Computed values

Q: What does r2SCAN meta-GGA give for ZnSe (F-43m) with Cl replacing 1.56% of the Se atoms (3.4×10²⁰ cm⁻³) (periodically doped with neutral impurities, r2SCAN cell parameters from before doping, excluding SOC) (remark: the same calculation in HSE06 missed its lab check)?
A: The EF relative to the VB edge is 2.675 eV, the blue shift of the absorption edge is 0.901 eV, the electron optical effective mass is 0.307 m_e and the ωp (unscreened) is 1.24 eV.

Task: estimate the r2SCAN meta-GGA result for InSb (F-43m) with Si replacing 1.56% of the In atoms (2.3×10²⁰ cm⁻³) (periodically repeated neutral impurity, at the pure host's r2SCAN+rVV10 lattice constants, SOC not included) (remark: the same calculation in HSE06 missed its lab check; the band is ill-defined at some k-points; the sampled k-points may miss some valleys).
Answer: EF relative to the VB edge 0.914 eV, blue shift of the absorption edge 0.854 eV, electron optical effective mass 0.161 m_e and ωp (unscreened) 1.39 eV